bare, unpassivated NiSi(010) (space group No. 62, Pnma setting, b shortest), F atom (bonded to Ta, and to Ni of the surface) of intact adsorbed TaF5, θ = 0.89 nm⁻² by r2SCAN ΔSCF on r2SCAN+rVV10 geometries (remark: not checked against measurements; the thin slab distorts; the surface is metastable, as it has a lower form; partly dissociated, with a bond stretched by over 18%; at best metastable, as a reacted form is lower) => ΔE<sub>B</sub>(F 1s) + Φ(adsorbate-free surface), relative to the average over 5 F bonded to Ta in gaseous TaF<sub>5</sub> -3.36 eV, initial-state part of the F 1s shift (relative to F bonded to Ta in gaseous TaF5, a mean over 5 such atoms, after adding the adsorbate-free surface's work function) -0.55 eV, final-state (screening) part of the F 1s shift (relative to F bonded to Ta in gaseous TaF5, a mean over 5 such atoms, after adding the adsorbate-free surface's work function) -2.81 eV
glassy GeSe<sub>2</sub>, one CH4 molecule, at one cell's bottleneck, in a ring of 10 Ge and 10 Se atoms, centred 2.56 Å from the nearest atom of the undisturbed glass, closest contact H to Se 2.61 Å by r2SCAN+rVV10 (remark: not checked against measurements; a learned potential made the glass) => bottleneck energy of the easiest permeation path through the glass, relative to the permeant in vacuum 0.53 eV, energy barrier for diffusion along the easiest path through the glass (highest point minus lowest-energy site) 0.74 eV, zero-point contribution to the permeation barrier 0.07 eV
H-covered diamond(111), neutral N atom on C's site, 0.88 nm² cell by r2SCAN+rVV10 (remark: this method missed its lab check; a carrier lies partly on the slab's underside; a state is metallic, and so sensitive to the k-mesh; may include the trapping of the dopant's carrier) => segregation energy from the eighth atomic layer to the top atomic layer (negative if favourable) -0.54 eV, segregation energy from the eighth atomic layer to the fourth atomic layer (negative if favourable) -0.04 eV, segregation energy from the eighth atomic layer to the top atomic layer, with that site's H gone to the gas as ½ H2 (negative if favourable) -2.82 eV
a 4-atom Mg cluster on hydroxylated monoclinic HfO2(-111), with 2.3 terminal OH and 2.3 bridging OH per nm², lowest flat-lying form by r2SCAN+rVV10 => shortest Mg-Mg bond length in the cluster 2.88 Å, d<sub>min</sub>(O_surf) 2.00 Å, cluster net spin magnetic moment from Hirshfeld analysis 0.1 Bohr magnetons, cluster–substrate binding energy excluding the relaxation of the detached cluster (positive = bound) 4.11 eV